First-principles data

crystal, symmetry, functional, hole mass (harmonic mean over directions) [m_e]
B3PAsSb, "Cm, no. 8", LDA, 0.255